CH₃ adsorbate on Rh(111) with an existing adlayer of 1.9 C5H4Me per nm², 1.57 nm² cell | rev-vdW-DF2 (remark: this method missed its lab check on clean surfaces; the clean surface's cell may differ in width) | ΔE_ads relative to the clean surface (positive = weaker adsorption) 0.14 eV
MoHCp(CO)3 adsorbed on Mo(110) precovered with 9.1 CO per nm², 1.75 nm² cell | r2SCAN+rVV10//rev-vdW-DF2 (remark: the same calculation in rev-vdW-DF2 missed its lab check on clean surfaces; an adsorbed state may be short-lived; it may split as it lands) | ΔE_ads relative to the clean surface (positive = weaker adsorption) 1.39 eV
chd adsorbed on Ru(0001) precovered with 2.5 acac per nm², 1.59 nm² cell, acac: acetylacetonate, chd: 1,3-cyclohexadiene | rev-vdW-DF2 (remark: this method missed its lab check on clean surfaces; the clean surface's cell may differ in width) | ΔE_ads relative to the clean surface (positive = weaker adsorption) 1.11 eV
Ir(acac)(CO)2 adsorbed on Ir(111) precovered with 15.5 Zn per nm², 1.61 nm² cell, acac: acetylacetonate | r2SCAN+rVV10//rev-vdW-DF2 (remark: the same calculation in rev-vdW-DF2 missed its lab check on clean surfaces; it binds differently on the clean surface) | ΔE_ads relative to the clean surface (positive = weaker adsorption) 2.42 eV